Calculated properties

Task: estimate the rev-vdW-DF2 result for cubic N8 Si5 Sn1 (F-43m).
Answer: E_f -0.85 eV atom⁻¹

Q: What does PBEsol give for orthorhombic Co20 Fe1 Mn1 Pd2 (Amm2) (remark: doubtful: the cells may be in different spin or electronic states, so their differences needn't come from the stated change)?
A: The E_f is 0.07 eV atom⁻¹.

Experimentally, K2ReCl6 (Fm-3m) has a formation enthalpy of -1312 kJ/mol (cubic, 298 K).
Q: What does HSE06 give for antifluorite K2ReCl6 (Fm-3m) (remark: not the ground state)?
A: The E_f is -1.42 eV atom⁻¹.

Q: What does PBEsol give for tetragonal Au1 Co1 In2 Pd2 (P-4m2)?
A: The E_f is -0.12 eV atom⁻¹.

Task: estimate the PET-OMat-S (machine-learned potential) result for NdS3 (Cmcm) (remark: doubtful: it includes the strain energy of another functional's geometry).
Answer: E_f -1.07 eV atom⁻¹

Task: estimate the MACE-MPA-0 (machine-learned potential) result for VNiSi3 (P2/m).
Answer: E_f -0.16 eV atom⁻¹

Q: What does rMS-RPBEl give for orthorhombic Ag2 In3 Sn1 Zr2 (Fmmm) (remark: doubtful: it includes the strain energy of another functional's geometry)?
A: The E_f is -0.34 eV atom⁻¹.

Task: estimate the PET-MAD-S 1.6 (machine-learned potential) result for tetragonal Cd3 Hg2 S3 Te2 (I-4m2).
Answer: E_f -0.50 eV atom⁻¹

Q: What does r2SCAN+D3(BJ) give for trigonal Pt1 S2 Se4 Ta2 (P3m1)?
A: The E_f is -0.56 eV atom⁻¹.

Q: What does r2SCAN give for monoclinic Ba1 O6 Sn1 Ti2 (Cm)?
A: The E_f is -2.96 eV atom⁻¹.

Q: What does PBEsol give for orthorhombic Al5 Ru6 Si1 (Cmmm)?
A: The E_f is -0.68 eV atom⁻¹.

Task: estimate the WC result for orthorhombic Ba1 Cd1 La1 Sr1 Te4 (Imma) (Imma site ordering, fraction of unlike pairs = 100%) (remark: doubtful: it includes the strain energy of another functional's geometry).
Answer: E_f -1.31 eV atom⁻¹

Q: What does LDA give for Sc4AgNi2Mg (R-3m) (remark: doubtful: it includes the strain energy of another functional's geometry)?
A: The E_f is -0.23 eV atom⁻¹.

Q: What does PBEsol give for orthorhombic Cu5 Ni1 Pt2 (Pmmm)?
A: The E_f is -0.07 eV atom⁻¹.

Q: What does PBEsol give for GaSc3N3As (P3m1)?
A: The E_f is -1.07 eV atom⁻¹.

Task: estimate the r2SCAN result for trigonal C2 Hf3 In2 Zr1 (P-3m1).
Answer: E_f -0.87 eV atom⁻¹

Q: What does HSE06 give for orthorhombic Ag3 In5 (Pmmm) (remark: doubtful: it includes the strain energy of another functional's geometry)?
A: The E_f is 0.02 eV atom⁻¹.

Task: estimate the r2SCAN result for orthorhombic Au2 Ba1 Li2 Mg6 (Amm2).
Answer: E_f -0.31 eV atom⁻¹

Task: estimate the MACE-MPA-0 (machine-learned potential) result for tetragonal As1 Mn1 Na1 (P4/nmm) (remark: not the ground state; doubtful: it includes the strain energy of another functional's geometry).
Answer: E_f -0.32 eV atom⁻¹

Task: estimate the PET-MAD-S 1.6 (machine-learned potential) result for monoclinic Ge1 K2 Pb1 Se4 Sn1 (Cm).
Answer: E_f -0.80 eV atom⁻¹

Q: What does vdW-DF-cx give for Ta2MoS2Se4 (P3m1)?
A: The E_f is -0.92 eV atom⁻¹.

Task: estimate the MACE-MPA-0 (machine-learned potential) result for monoclinic Ga1 N3 Si1 Zn1 (Cc).
Answer: E_f -0.73 eV atom⁻¹

Task: estimate the AM05 result for monoclinic Mn1 Nb2 Se4 (C2/m) (FM ordering) (remark: doubtful: it includes the strain energy of another functional's geometry).
Answer: E_f -0.74 eV atom⁻¹

Q: What does r2SCAN give for hexagonal Sn1 Y1 Zn1 (P6_3/mmc)?
A: The E_f is -0.70 eV atom⁻¹.

Task: estimate the vdW-DF3-opt1 result for MgPbS2 (Pmc21).
Answer: E_f -1.01 eV atom⁻¹

Task: estimate the HSE06 result for triclinic C2 N2 S2 Sn1 (P-1) (remark: doubtful: it includes the strain energy of another functional's geometry).
Answer: E_f 0.17 eV atom⁻¹

Q: What does PBEsol give for BaTi4O9 (Pmmn)?
A: The E_f is -3.20 eV atom⁻¹.

Task: estimate the PBEsol result for tetragonal Cd2 Fe3 Sn1 (P4/mmm).
Answer: E_f 0.36 eV atom⁻¹

Task: estimate the PBEsol result for rhombohedral Ge2 Ir1 Pt1 Si2 (R-3m).
Answer: E_f -0.40 eV atom⁻¹

Q: What does r2SCAN give for Co2AgCu3 (P4/mmm)?
A: The E_f is 0.19 eV atom⁻¹.

Task: estimate the MS2 result for orthorhombic Co1 Ge2 La1 (Cmcm) (remark: doubtful: it includes the strain energy of another functional's geometry).
Answer: E_f -0.74 eV atom⁻¹

Q: What does HSE06 give for orthorhombic Hg2 Mn2 S1 Te3 (Pmmm) (remark: doubtful: it includes the strain energy of another functional's geometry)?
A: The E_f is -0.36 eV atom⁻¹.